Simulation summary

DFT-PBEsol run on tetragonal IrLaPtSi2 (100) (P4/nmm), 4.2-Å-thick slab finished: E_surf = 1.71 J/m²